Calculated properties

MoOS in F-43m, (110) face, 9.8 Å thick; DFT (PBE); mean distance to the nearest neighbour 2.158 Å; distance between the film's outermost nuclei 8.788 Å; shortest distance between two atoms 1.947 Å
Zn5S3Se2 in R3m, (11-20) surface, 3.9 Å film; DFT (PBEsol); mean distance to the nearest neighbour 2.263 Å; distance between the film's outermost nuclei 2.451 Å; shortest distance between two atoms 2.234 Å
Zn2SiO4 in Pbam, (010) face, 9.4 Å thick; r2SCAN meta-GGA; mean distance to the nearest neighbour 1.826 Å; distance between the film's outermost nuclei 7.686 Å; shortest distance between two atoms 1.737 Å
ZrSiS in P4/nmm, (100) face, 16.0 Å thick; r2SCAN meta-GGA; mean distance to the nearest neighbour 2.577 Å; distance between the film's outermost nuclei 14.40 Å; shortest distance between two atoms 2.450 Å
GaAl2Bi3 in Imm2, (010) face, 13.5 Å thick; r2SCAN meta-GGA; mean distance to the nearest neighbour 2.747 Å; distance between the film's outermost nuclei 11.85 Å; shortest distance between two atoms 2.728 Å
wurtzite CdSe in P63mc, (10-10) surface, 18.6 Å film; DFT (PBEsol); mean distance to the nearest neighbour 2.603 Å; distance between the film's outermost nuclei 16.61 Å; shortest distance between two atoms 2.517 Å
ZrTi3N4 in C2/m, (010) surface, 6.1 Å film; DFT (PBEsol); mean distance to the nearest neighbour 2.007 Å; distance between the film's outermost nuclei 4.572 Å; shortest distance between two atoms 1.923 Å
HfSiTe in P4/nmm, (100) face, 9.1 Å thick; DFT (PBE); mean distance to the nearest neighbour 2.712 Å; distance between the film's outermost nuclei 7.938 Å; shortest distance between two atoms 2.533 Å
NiZnSn2 in P-3m1, (10-10) surface, 3.6 Å film; DFT (PBEsol); mean distance to the nearest neighbour 2.515 Å; distance between the film's outermost nuclei 1.912 Å; shortest distance between two atoms 2.487 Å
Lu4S5O in C2, (100) surface, 4.9 Å film; r2SCAN meta-GGA; mean distance to the nearest neighbour 2.453 Å; distance between the film's outermost nuclei 3.210 Å; shortest distance between two atoms 2.216 Å
orthorhombic Sb2O3 in Pccn, (001) face, 5.4 Å thick; DFT (PBEsol); mean distance to the nearest neighbour 1.989 Å; distance between the film's outermost nuclei 4.774 Å; shortest distance between two atoms 1.981 Å
CoNiAl2 in P4/mmm, (110) surface, 4.0 Å film; DFT (PBEsol); mean distance to the nearest neighbour 2.455 Å; distance between the film's outermost nuclei 2.173 Å; shortest distance between two atoms 2.452 Å
TaPtAl2 in Pmc21, (010) surface, 17.0 Å film; DFT (PBEsol); mean distance to the nearest neighbour 2.673 Å; distance between the film's outermost nuclei 15.41 Å; shortest distance between two atoms 2.578 Å
HfPtS4 in P2/m, sheet, 1L nanosheet; PBE+D3(BJ); mean distance to the nearest neighbour 2.443 Å; height between the outermost atoms 2.974 Å; lattice constant a 3.578 Å; lattice constant b 5.879 Å
zeta-Fe2N, (001) face, 9.5 Å thick; DFT (PBE); mean distance to the nearest neighbour 1.873 Å; distance between the film's outermost nuclei 8.137 Å; shortest distance between two atoms 1.849 Å
CdZn2O3 in Imm2, (010) face, 15.0 Å thick; DFT (PBEsol); mean distance to the nearest neighbour 1.978 Å; distance between the film's outermost nuclei 13.68 Å; shortest distance between two atoms 1.858 Å